DFT results

compound & space group & theory & energy of mixing from Hg3Zn3Se2Te4 and Hg3Cd3Se2Te4 in the Pmm2 structure [meV/atom] \\
\hline
Cd5 Hg6 Se4 Te8 Zn1 & #42 & r2SCAN meta-GGA & 0.326 \\